With hybrid DFT (HSE06), we obtain for the silicon–nitrogen complex (SiGa–NP) in zinc blende GaP [No. 216] (most stable geometry for each charge state) (remark: the pair may not be bound; not checked against measurements) a ΔE_form at ε_vol = -1.5% (hydrostatic), q = +1, E_F at VBM of -218 meV, a ΔE_form at ε_vol = +1.5% (hydrostatic), q = +1, E_F at VBM of 210 meV, an E_f(ε) − E_f(0) for charge state q = +1 with E_F at the VBM, biaxial strain ε = -2% in the (001) plane, most favorable orientation of -261 meV, an E_f(ε) − E_f(0) for charge state q = +1 with E_F at the VBM, biaxial strain ε = +2% in the (001) plane, most favorable orientation of 447 meV, a strain-induced shift in formation energy for the lowest-energy defect orientation, uniaxial stress along [110], -1% strain, q = +1, E_F = E_VBM of -27 meV and a strain-induced shift in formation energy for the lowest-energy defect orientation, uniaxial stress along [110], +1% strain, q = +1, E_F = E_VBM of 105 meV.